Relaxed structures from a DFT study of interstitial O near the interface of amorphous Al2O3 on amorphous InGaZn4O7

They can include metastable forms and reference structures, such as a clean host or a free molecule. Learned potentials proposed many of the starting structures, and made any amorphous part.

A periodic cell (Al52Ga11In11O156Zn44, charge -1, net moment 1 μB), relaxed in r2SCAN:
274
Lattice="11 0 0 0 11 0 0 0 25.5228" pbc="T T T"
Al 3.623 1.364 0.043
Zn 3.557 4.399 0.067
Zn 0.557 1.34 0.217
O 5.5 3.868 0.191
O 8.574 7.774 0.188
Al 10.679 4.593 0.358
Zn 2.248 6.965 0.369
Zn 5.09 8.643 0.385
Ga 6.652 0.516 0.524
Zn 10.522 7.912 0.494
O 7.026 9.749 0.575
In 7.569 5.835 0.685
O 3.209 8.844 0.796
O 6.004 7.213 1.446
Zn 8.618 2.313 1.456
O 2.985 5.612 1.451
O 3.938 1.872 1.708
O 10.425 1.559 1.842
O 6.872 1.37 2.137
O 7.749 3.993 2.075
O 10.848 4.478 2.147
O 0.863 7.603 2.107
In 7.745 8.468 2.124
In 5.687 3.196 2.293
Zn 4.456 6.525 2.401
Zn 1.349 5.707 2.597
O 8.679 6.603 2.575
Zn 2.356 8.901 2.636
Zn 10.728 10.891 2.811
O 9.536 9.365 2.952
O 1.668 10.681 2.994
Ga 3.036 0.95 3.058
Zn 0.326 2.779 3.173
O 4.84 4.877 3.338
Zn 10.463 7.678 3.546
O 3.779 7.911 3.631
O 6.94 9.596 3.649
In 8.924 4.818 3.657
O 2.15 2.431 3.812
O 4.393 10.986 3.823
Zn 6.293 0.635 3.872
O 5.503 2.523 4.383
Zn 5.269 8.935 4.449
O 1.938 5.463 4.457
Ga 8.631 10.02 4.602
O 10.176 3.352 4.705
In 3.405 3.837 4.702
O 10.262 0.163 4.789
Zn 5.714 5.731 4.852
O 0.884 8.342 4.862
O 9.939 6.28 5.044
Zn 2.583 7.308 5.083
O 7.546 5.011 5.292
Zn 0.941 10.271 5.296
O 7.665 0.445 5.364
O 6.315 7.375 5.567
Zn 4.27 0.483 5.71
In 0.359 4.809 5.755
O 8.894 8.619 5.769
Zn 9.416 1.588 5.914
Ga 8.084 6.855 5.924
O 4.646 4.638 6.122
O 2.417 0.205 6.157
In 6.445 3.221 6.209
O 5.092 9.755 6.196
O 1.835 3.583 6.627
In 10.698 7.888 6.625
O 3.237 7.751 6.835
Zn 6.645 10.81 6.926
O 5.384 1.453 7.006
Zn 1.535 1.647 6.981
O 8.197 2.463 7.174
Zn 5.324 8.174 7.274
O 0.558 6.124 7.449
O 0.704 9.509 7.384
Zn 2.762 9.601 7.443
O 10.709 1.505 7.549
O 8.744 6.893 7.726
Zn 4.702 5.115 8.008
O 6.267 4.034 8.238
Zn 2.351 6.762 8.206
O 6.727 9.623 8.444
Ga 1.994 3.827 8.505
O 5.604 6.767 8.539
Zn 4.284 1.168 8.573
Zn 9.735 2.858 8.575
Zn 10.988 10.851 8.572
O 2.572 2.081 8.752
Zn 7.038 2.361 8.848
Zn 7.313 5.601 8.902
O 3.837 10.293 8.91
Zn 10.272 5.692 9.008
O 3.114 5.128 9.091
In 8.301 8.49 9.154
O 0.429 3.959 9.441
O 8.814 4.448 9.387
O 9.48 10.127 9.645
O 2.308 7.732 9.806
O 5.717 1.378 9.931
O 8.62 2.012 10.111
Zn 5.694 10.232 10.126
O 1.122 10.907 10.148
O 10.433 7.146 10.27
O 7.528 7.044 10.415
Zn 5.518 7.273 10.413
In 2.825 9.566 10.673
In 2.133 1.633 10.804
Ga 8.574 0.34 10.858
Ga 1.094 7.227 11.069
Ga 8.448 3.665 11.176
O 3.643 3.145 11.278
Zn 3.494 5.065 11.282
O 4.751 8.83 11.251
Zn 10.749 9.792 11.262
Ga 5.388 2.468 11.406
O 6.619 3.892 11.38
Zn 0.414 4.385 11.445
O 7.205 10.31 11.369
O 3.344 0.262 11.783
Zn 8.952 6.942 11.771
O 9.627 4.941 11.904
O 4.949 6.136 11.937
O 1.735 5.745 12.012
O 1.197 8.785 12.037
O 0.764 2.564 12.079
O 9.874 0.267 12.181
O 9.407 8.669 12.608
O 8.575 2.54 12.828
Zn 6.476 5.327 12.797
O 5.436 1.62 13.041
Ga 10.281 1.829 12.954
Zn 4.644 7.804 13.023
Zn 7.728 9.557 13.081
Al 4.027 0.533 13.356
O 8.002 6.344 13.551
Zn 10.992 8.706 13.733
Zn 1.953 2.992 13.771
Zn 9.854 5.511 13.848
O 2.908 7.531 13.891
O 0.68 4.468 14.14
Al 1.961 5.928 14.063
O 6.248 8.293 14.133
Zn 4.635 3.046 14.193
O 3.238 4.529 14.187
O 3.091 1.61 14.312
O 4.192 10.002 14.284
O 6.401 4.147 14.43
O 0.26 6.905 14.407
Ga 7.932 3.091 14.499
O 10.934 1.777 14.67
O 1.222 9.939 14.728
O 7.198 10.565 14.669
Al 2.77 9.006 14.867
O 9.345 4.066 14.986
Al 7.549 7.349 14.961
Al 5.716 9.745 15.258
Al 10.968 3.493 15.528
Al 0.363 0.273 15.55
O 8.877 8.115 15.796
O 7.899 1.89 15.935
Al 8.11 0.166 15.998
O 9.771 10.569 15.965
Al 3.153 4.431 16.113
Al 6.007 4.81 16.117
O 4.511 5.739 16.131
O 2.014 6.007 16.057
O 4.731 3.24 16.2
O 1.734 3.274 16.158
Al 0.39 6.688 16.199
O 7.016 6.356 16.317
O 3.147 8.591 16.523
O 5.333 0.172 16.564
O 6.153 8.846 16.741
O 10.136 5.734 16.881
Al 9.794 9.046 16.901
O 0.397 8.298 17.005
O 0.823 0.786 17.1
Al 4.865 1.763 17.138
O 7.385 4.138 17.125
O 10.293 3.246 17.2
Al 3.526 6.461 17.449
Al 1.704 2.18 17.522
Al 8.541 5.436 17.541
Al 7.84 2.513 17.622
O 7.711 10.938 17.749
Al 1.96 8.73 17.79
Al 6.443 7.476 17.861
O 3.315 1.559 17.957
O 3.182 4.704 17.977
Al 6.048 10.206 17.974
O 6.166 2.269 18.326
O 5.007 6.657 18.529
O 2.417 7.254 18.604
O 9.557 9.437 18.644
O 7.748 6.591 18.682
O 9.055 1.877 18.792
O 2.135 10.107 18.831
O 1.224 2.983 19.013
Al 10.346 3.199 19.063
O 9.125 4.521 19.125
Al 9.002 0.128 19.184
O 6.117 8.854 19.169
O 5.035 0.085 19.326
Al 3.284 0.372 19.263
Al 2.558 4.22 19.534
Al 5.701 3.112 19.787
Al 10.009 8.461 20.033
O 6.43 4.681 20.11
O 1.148 5.339 20.073
Al 5.206 5.952 20.125
O 3.933 3.091 20.175
Al 8.2 5.601 20.18
O 0.737 8.426 20.201
O 10.673 0.275 20.302
Al 2.02 7.006 20.331
Al 1.152 10.166 20.444
O 9.434 6.923 20.492
O 7.802 10.961 20.533
Al 5.082 8.65 20.59
O 3.58 5.58 20.664
Al 6.103 0.34 20.797
O 2.451 0.404 20.833
O 10.542 3.071 20.927
O 3.341 8.347 20.985
O 5.898 2.045 21.187
O 5.864 7.164 21.247
Al 0.565 4.415 21.43
O 9.437 9.17 21.581
Al 10.751 1.478 21.671
O 5.348 10.003 21.677
Al 4.267 2.615 21.902
O 2.165 3.803 22.071
O 8.337 5.568 22.051
O 1.841 6.66 22.153
Al 9.03 7.325 22.184
Al 8.433 10.535 22.204
O 0.931 10.08 22.406
O 9.252 1.177 22.546
Al 3.278 5.346 22.532
Al 2.342 0.319 22.62
O 3.956 1.145 22.826
Al 2.986 8.077 22.761
O 1.071 1.64 22.941
O 4.707 4.08 22.851
O 10.77 4.844 22.974
O 6.875 0.315 23.056
Al 5.98 7.219 23.122
O 7.645 7.916 23.059
O 4.21 6.83 23.197
O 10.438 7.523 23.279
O 7.546 3.388 23.425
Al 8.94 4.607 23.359
Al 10.636 9.319 23.434
Al 5.097 10.577 23.399
O 3.269 9.841 23.497
Al 7.915 1.671 23.585
Al 0.811 6.381 23.669
Al 1.633 3.283 23.785
O 8.995 9.961 23.876
Al 6.033 4.215 24.035
O 2.269 5.113 24.117
O 5.758 8.876 24.109
O 1.933 7.881 24.238
O 6.52 5.877 24.258
Al 7.723 8.913 24.558
O 3.01 2.755 24.772
Al 2.13 9.574 25.028
O 5.055 0.422 25.106
O 0.384 3.17 25.117
O 9.069 4.749 25.142
O 0.304 9.544 25.142
O 8.039 1.491 25.31
O 0.333 6.162 25.439
O 2.178 0.335 25.475

A periodic cell (Al52Ga11In11O156Zn44, charge +2), relaxed in r2SCAN:
274
Lattice="11 0 0 0 11 0 0 0 25.5228" pbc="T T T"
O 2.2 0.305 0.048
Al 3.638 1.342 0.05
Zn 3.589 4.367 0.053
Zn 0.569 1.317 0.193
O 5.537 3.885 0.176
O 8.581 7.751 0.205
Zn 2.342 6.896 0.282
Al 10.701 4.578 0.354
Zn 10.553 7.895 0.42
Zn 5.112 8.642 0.387
Ga 6.67 0.502 0.508
In 7.571 5.823 0.647
O 7.024 9.73 0.607
O 3.225 8.806 0.788
Zn 8.632 2.328 1.407
O 3.013 5.587 1.455
O 6.04 7.202 1.462
O 3.972 1.881 1.709
O 10.433 1.565 1.843
O 6.895 1.369 2.122
O 7.772 4.01 2.064
O 0.856 7.613 2.112
In 7.761 8.461 2.146
O 10.859 4.482 2.153
In 5.723 3.2 2.266
Zn 4.479 6.516 2.383
Zn 1.361 5.727 2.562
O 8.743 6.636 2.642
Zn 2.359 8.872 2.593
Zn 10.673 10.905 2.786
Ga 3.051 0.957 3.024
O 9.534 9.364 3.047
O 1.667 10.675 3.035
Zn 0.337 2.794 3.168
O 4.888 4.879 3.344
Zn 10.47 7.649 3.509
O 3.802 7.904 3.631
In 8.942 4.823 3.65
O 6.965 9.584 3.715
Zn 6.327 0.616 3.837
O 2.162 2.417 3.823
O 4.397 10.985 3.828
O 5.522 2.491 4.369
Zn 5.251 8.963 4.422
O 1.939 5.485 4.459
In 3.415 3.865 4.642
O 10.2 3.391 4.724
Ga 8.666 9.998 4.685
O 10.297 0.169 4.825
Zn 5.754 5.768 4.846
O 0.97 8.405 4.856
Zn 1.103 10.369 5.04
O 9.934 6.371 5.134
Zn 2.642 7.303 5.097
O 7.569 5.014 5.298
O 7.683 0.458 5.38
O 6.368 7.388 5.633
Zn 4.258 0.542 5.685
In 0.374 4.844 5.769
Zn 9.434 1.57 5.93
Ga 8.143 6.849 5.974
O 8.899 8.703 6.021
In 6.453 3.229 6.147
O 4.65 4.65 6.085
O 2.416 0.2 6.197
O 5.036 9.762 6.192
In 10.826 7.995 6.573
O 1.82 3.572 6.657
O 3.307 7.71 6.881
Zn 6.593 10.84 6.882
O 5.354 1.475 7.021
Zn 1.511 1.645 6.994
O 8.198 2.47 7.155
Zn 5.359 8.171 7.262
Zn 2.807 9.593 7.438
O 0.561 6.184 7.456
O 10.7 1.462 7.59
O 0.83 9.371 7.692
O 8.612 6.813 7.843
Zn 4.644 5.103 7.953
O 6.23 4.019 8.192
Zn 2.307 6.805 8.257
O 6.647 9.619 8.382
Ga 1.971 3.812 8.517
Zn 4.222 1.185 8.579
Zn 9.744 2.855 8.563
O 5.62 6.73 8.561
Zn 0.062 10.844 8.652
Zn 7.006 2.333 8.787
O 2.532 2.085 8.882
Zn 7.251 5.526 8.868
In 8.363 8.605 8.925
O 3.841 10.296 8.948
Zn 10.23 5.726 8.96
O 3.108 5.105 9.115
O 8.786 4.442 9.326
O 0.377 3.986 9.398
O 9.477 10.169 9.664
O 5.688 1.397 9.905
O 2.512 7.664 9.928
O 8.578 2.043 10.057
Zn 5.678 10.237 10.114
O 10.482 7.121 10.279
Zn 5.173 7.32 10.315
O 1.126 10.971 10.298
O 7.269 7.84 10.6
O 7.558 6.415 10.673
In 2.805 9.637 10.718
Ga 8.552 0.39 10.833
In 2.144 1.7 10.99
Ga 8.432 3.644 11.136
Ga 1.143 7.236 11.064
O 6.604 3.865 11.329
Zn 3.468 5.07 11.252
O 4.715 8.899 11.293
Ga 5.411 2.444 11.392
Zn 0.436 4.375 11.374
Zn 10.751 9.952 11.426
O 7.113 10.485 11.4
O 3.709 3.166 11.481
O 3.486 0.332 11.832
Zn 9.163 6.916 11.814
O 9.644 4.877 11.851
O 4.915 6.167 11.908
O 1.716 5.737 12.048
O 1.192 8.801 12.028
O 9.781 0.423 12.178
O 0.736 2.654 12.172
O 9.437 8.679 12.627
Zn 6.512 5.35 12.676
O 8.46 2.614 12.87
Zn 4.759 7.843 13.008
Zn 7.721 9.558 12.989
O 5.631 1.635 13.138
Ga 10.199 1.977 13.149
Al 4.133 0.52 13.437
O 8.051 6.242 13.595
Zn 0.039 8.582 13.714
Zn 9.658 5.215 13.823
O 3.014 7.514 13.866
Al 2 6.053 14.022
Ga 7.117 2.439 14.112
Zn 4.34 3.259 14.074
O 6.376 8.316 14.088
Zn 1.596 2.666 14.158
O 2.741 4.411 14.211
O 0.204 6.655 14.184
O 3.22 1.654 14.328
O 6.204 4.108 14.293
O 4.251 9.961 14.338
O 0.256 1.196 14.382
O 10.522 3.666 14.404
O 7.236 10.633 14.588
O 1.27 9.601 14.847
Al 7.606 7.308 14.97
Al 2.887 8.889 14.954
Al 5.821 9.764 15.257
Al 0.391 10.975 15.558
O 7.816 1.894 15.745
O 9.109 7.793 15.822
O 1.784 5.983 15.943
O 9.733 10.403 15.943
Al 8.153 0.184 15.959
Al 5.917 4.782 16.039
O 4.346 5.693 16.002
Al 0.147 6.715 16.025
O 4.618 3.253 16.141
Al 10.769 3.752 16.125
Al 2.948 4.45 16.129
O 6.816 6.382 16.212
O 1.506 3.241 16.251
O 5.347 0.152 16.547
O 10.103 5.392 16.567
O 3.209 8.374 16.598
O 6.434 8.904 16.693
O 7.412 4.15 16.97
Al 9.746 8.955 16.976
O 0.904 0.537 17.067
Al 4.853 1.779 17.094
O 0.347 8.179 17.066
O 9.863 2.838 17.256
Al 3.55 6.505 17.419
Al 1.635 1.997 17.539
Al 7.965 2.513 17.529
Al 8.571 5.345 17.552
O 7.761 0.047 17.713
Al 6.448 7.457 17.795
Al 1.932 8.631 17.838
O 3.302 1.529 17.929
O 3.067 4.733 17.916
Al 6.111 10.251 17.977
O 6.172 2.334 18.196
O 5.057 6.536 18.433
O 7.812 6.598 18.554
O 2.446 7.183 18.636
O 9.482 9.43 18.668
O 2.228 10.038 18.817
O 1.11 2.941 18.927
O 8.782 1.911 19.121
Al 10.207 3.064 19.119
O 9.197 4.574 19.101
O 5.987 8.815 19.066
Al 8.955 0.147 19.248
Al 3.35 0.337 19.245
O 5.111 0.131 19.323
Al 2.525 4.185 19.489
Al 5.763 3.094 19.718
O 3.959 3.108 20.098
O 6.479 4.688 20.057
O 1.152 5.29 20.076
Al 5.214 5.926 20.09
O 0.741 8.408 20.132
Al 10.011 8.504 20.066
Al 8.203 5.618 20.159
O 10.689 0.253 20.261
Al 2.035 6.956 20.342
Al 1.195 10.141 20.417
O 9.346 6.993 20.474
O 3.588 5.578 20.641
Al 5.055 8.644 20.57
O 7.768 10.794 20.56
O 2.467 0.414 20.784
Al 6.119 0.342 20.864
O 10.55 3.025 20.955
O 3.32 8.341 20.978
O 5.921 2.067 21.148
O 5.872 7.159 21.195
Al 0.587 4.358 21.432
Al 10.759 1.422 21.678
O 9.539 9.184 21.656
O 5.313 9.982 21.668
Al 4.274 2.63 21.846
O 8.39 5.542 22.036
O 2.204 3.762 22.062
O 1.844 6.637 22.148
Al 9.04 7.293 22.2
Al 8.416 10.478 22.235
O 0.972 10.059 22.357
O 9.249 1.12 22.529
Al 3.304 5.337 22.516
Al 2.371 0.312 22.577
Al 2.982 8.079 22.749
O 3.979 1.146 22.776
O 4.73 4.083 22.819
O 1.084 1.604 22.95
O 6.851 0.32 23.008
O 10.81 4.807 22.98
O 7.649 7.929 23.026
Al 5.986 7.223 23.09
O 4.221 6.839 23.17
Al 8.976 4.572 23.346
O 10.443 7.49 23.297
O 7.57 3.377 23.408
Al 10.63 9.312 23.376
Al 5.088 10.569 23.393
O 3.272 9.851 23.506
Al 7.917 1.657 23.554
Al 0.823 6.353 23.659
Al 1.658 3.255 23.782
O 8.978 9.944 23.909
Al 6.056 4.213 24
O 2.308 5.098 24.111
O 5.777 8.871 24.112
O 6.536 5.881 24.224
O 1.942 7.873 24.226
Al 7.72 8.884 24.57
O 3.034 2.724 24.765
Al 2.137 9.565 25.027
O 5.068 0.409 25.1
O 0.412 3.153 25.124
O 9.092 4.735 25.136
O 0.312 9.551 25.097
O 8.044 1.476 25.283
O 0.376 6.141 25.443

A periodic cell (Al52Ga11In11O156Zn44, charge -2), relaxed in r2SCAN:
274
Lattice="11 0 0 0 11 0 0 0 25.5228" pbc="T T T"
Al 3.624 1.354 0.028
Zn 3.565 4.402 0.046
Zn 0.551 1.324 0.193
O 5.514 3.886 0.175
O 8.56 7.747 0.17
Al 10.682 4.577 0.347
Zn 2.236 6.974 0.381
Zn 5.08 8.629 0.372
Ga 6.654 0.5 0.516
Zn 10.512 7.898 0.45
O 7.02 9.733 0.573
In 7.559 5.808 0.666
O 3.204 8.844 0.788
O 2.974 5.6 1.438
O 5.989 7.191 1.427
Zn 8.613 2.298 1.453
O 3.939 1.86 1.694
O 10.416 1.539 1.82
O 6.867 1.353 2.129
O 7.738 3.975 2.061
O 10.839 4.464 2.134
O 0.854 7.592 2.09
In 7.729 8.441 2.11
In 5.677 3.18 2.283
Zn 4.445 6.506 2.392
Zn 1.337 5.692 2.584
O 8.659 6.579 2.55
Zn 2.345 8.896 2.625
Zn 10.715 10.87 2.792
O 9.517 9.346 2.93
Ga 3.022 0.939 3.037
O 1.654 10.674 2.956
Zn 0.305 2.761 3.156
O 4.815 4.853 3.322
Zn 10.447 7.66 3.528
In 8.9 4.805 3.647
O 3.76 7.895 3.614
O 6.918 9.575 3.628
O 2.132 2.422 3.776
O 4.367 10.972 3.812
Zn 6.267 0.618 3.862
O 5.503 2.5 4.362
O 1.914 5.455 4.447
Zn 5.254 8.908 4.441
Ga 8.606 10.002 4.579
O 10.146 3.33 4.681
In 3.365 3.82 4.702
O 10.235 0.147 4.763
Zn 5.683 5.708 4.84
O 0.85 8.331 4.847
O 9.913 6.261 5.014
Zn 2.551 7.305 5.065
O 7.643 0.423 5.349
O 7.521 5.001 5.276
Zn 0.899 10.254 5.305
O 6.275 7.355 5.554
Zn 4.238 0.453 5.706
In 0.327 4.791 5.737
O 8.86 8.595 5.738
Zn 9.387 1.571 5.894
Ga 8.043 6.839 5.914
O 2.385 0.185 6.147
O 4.631 4.606 6.1
In 6.417 3.201 6.191
O 5.083 9.741 6.176
O 1.792 3.536 6.58
In 10.652 7.876 6.615
O 3.205 7.773 6.804
Zn 6.619 10.801 6.914
O 5.346 1.438 6.999
Zn 1.501 1.617 6.987
O 8.164 2.443 7.151
Zn 5.282 8.163 7.275
O 0.498 6.112 7.416
O 0.656 9.506 7.359
O 10.668 1.482 7.526
Zn 2.711 9.59 7.455
O 8.699 6.887 7.713
Zn 4.673 5.074 8.009
O 6.246 4.017 8.216
Zn 2.313 6.753 8.157
O 6.676 9.602 8.42
Ga 1.959 3.806 8.474
O 5.568 6.747 8.534
Zn 4.243 1.169 8.576
Zn 9.701 2.844 8.554
Zn 10.954 10.842 8.565
O 2.527 2.062 8.761
Zn 6.996 2.344 8.832
O 3.042 5.139 8.928
Zn 7.273 5.582 8.908
O 3.806 10.286 8.901
Zn 10.236 5.673 8.989
In 8.223 8.463 9.162
O 0.382 3.932 9.4
O 8.777 4.43 9.37
O 9.436 10.092 9.597
O 2.242 7.758 9.742
O 5.683 1.36 9.926
O 8.573 1.991 10.075
Zn 5.636 10.187 10.104
O 1.088 10.92 10.135
O 10.416 7.105 10.267
O 7.472 7.009 10.423
Zn 5.412 7.163 10.425
In 2.781 9.562 10.665
Ga 8.527 0.31 10.803
In 2.089 1.651 10.845
Ga 1.098 7.192 11.04
Ga 8.419 3.633 11.163
O 4.697 8.78 11.226
Zn 10.714 9.768 11.217
O 3.633 3.135 11.268
O 7.168 10.265 11.318
Ga 5.367 2.45 11.405
O 6.596 3.879 11.377
Zn 0.385 4.37 11.396
Zn 8.937 6.93 11.749
O 3.287 0.245 11.797
O 9.592 4.913 11.88
Zn 3.482 4.884 12.033
O 4.952 6.115 12.039
O 1.169 8.766 11.992
O 9.829 0.252 12.102
O 0.705 2.589 12.086
O 1.646 5.737 12.074
O 9.377 8.669 12.572
O 8.535 2.509 12.811
Zn 6.521 5.316 12.818
Ga 10.238 1.782 12.941
O 5.397 1.594 13.041
Zn 4.641 7.82 13.038
Zn 7.697 9.557 13.05
Al 3.97 0.536 13.366
O 8.014 6.369 13.546
Zn 10.97 8.73 13.676
Zn 9.823 5.467 13.809
O 2.89 7.517 13.877
Zn 1.648 2.879 14.081
O 3.134 4.516 14.113
Al 1.851 5.959 14.097
O 6.257 8.32 14.11
Zn 4.567 3.009 14.218
O 3.056 1.638 14.317
O 0.569 4.541 14.306
O 4.172 10.002 14.286
O 6.345 4.115 14.416
O 0.228 6.97 14.407
Ga 7.876 3.04 14.479
O 10.973 1.649 14.577
O 1.212 9.881 14.69
O 7.21 10.562 14.656
Al 2.758 8.983 14.859
O 9.212 4.09 14.994
Al 7.552 7.372 14.955
Al 5.713 9.768 15.246
Al 0.365 0.221 15.517
O 7.823 1.871 15.924
Al 10.756 3.905 15.902
O 8.879 8.071 15.868
Al 8.1 0.166 16.003
O 9.762 10.566 15.987
Al 3.107 4.443 16.134
Al 5.995 4.815 16.106
O 4.471 5.724 16.085
O 1.994 6.047 16.051
O 4.679 3.248 16.2
O 1.609 3.337 16.242
Al 0.375 6.762 16.179
O 6.943 6.38 16.261
O 3.134 8.562 16.518
O 5.339 0.178 16.558
O 6.133 8.846 16.717
O 10.261 5.586 16.778
Al 9.767 9.069 16.945
O 1.011 0.609 17.024
O 7.404 4.185 17.118
O 0.374 8.311 17.058
Al 4.922 1.786 17.156
O 10.011 3.001 17.247
Al 3.526 6.497 17.412
Al 1.685 2.093 17.486
Al 8.634 5.409 17.532
Al 8.089 2.601 17.565
O 7.729 10.869 17.746
Al 6.461 7.456 17.806
Al 1.963 8.753 17.799
O 3.343 1.59 17.963
O 3.162 4.738 17.963
Al 6.047 10.196 17.959
O 6.24 2.293 18.282
O 5.035 6.621 18.485
O 7.811 6.599 18.608
O 2.438 7.271 18.602
O 9.567 9.445 18.69
O 2.203 10.088 18.876
O 8.917 1.857 19.022
O 1.194 2.944 18.964
Al 10.303 3.108 19.055
O 9.19 4.553 19.133
O 6.098 8.833 19.142
Al 8.947 0.107 19.214
O 5.062 0.094 19.319
Al 3.313 0.397 19.261
Al 2.554 4.185 19.491
Al 5.776 3.1 19.749
O 3.978 3.104 20.144
O 6.468 4.693 20.097
O 1.172 5.318 20.061
Al 5.216 5.939 20.094
Al 10.045 8.496 20.076
Al 8.213 5.62 20.152
O 0.767 8.416 20.215
O 10.713 0.248 20.319
Al 2.052 6.986 20.32
O 9.396 6.978 20.489
Al 1.204 10.159 20.459
Al 5.088 8.644 20.578
O 7.788 10.848 20.576
O 3.595 5.585 20.652
Al 6.112 0.326 20.793
O 2.482 0.431 20.839
O 10.562 3.045 20.93
O 3.355 8.339 20.988
O 5.929 2.036 21.171
O 5.875 7.154 21.224
Al 0.585 4.386 21.409
Al 10.757 1.455 21.67
O 9.527 9.186 21.656
O 5.344 9.996 21.673
Al 4.293 2.613 21.868
O 8.372 5.558 22.041
O 2.189 3.779 22.054
O 1.853 6.647 22.144
Al 9.043 7.303 22.197
Al 8.431 10.505 22.24
O 0.984 10.06 22.417
O 9.255 1.153 22.55
Al 3.293 5.336 22.51
Al 2.366 0.324 22.623
O 3.981 1.152 22.823
O 4.724 4.074 22.831
Al 2.996 8.069 22.754
O 1.076 1.626 22.949
O 10.797 4.817 22.963
O 7.649 7.935 23.024
O 6.875 0.302 23.073
Al 5.988 7.214 23.096
O 4.223 6.82 23.186
Al 8.965 4.583 23.341
O 10.448 7.493 23.293
O 7.558 3.379 23.409
Al 10.634 9.305 23.394
Al 5.103 10.569 23.394
O 3.294 9.834 23.5
Al 7.916 1.662 23.578
Al 0.833 6.359 23.66
Al 1.644 3.273 23.772
O 8.995 9.949 23.91
Al 6.046 4.213 24.011
O 2.282 5.098 24.098
O 5.768 8.858 24.104
O 6.541 5.874 24.225
O 1.949 7.865 24.232
Al 7.714 8.898 24.556
O 3.02 2.751 24.765
Al 2.13 9.565 25.007
O 5.055 0.405 25.106
O 0.396 3.16 25.11
O 9.076 4.733 25.126
O 0.307 9.528 25.118
O 8.033 1.488 25.304
O 0.343 6.143 25.43
O 2.178 0.328 25.451
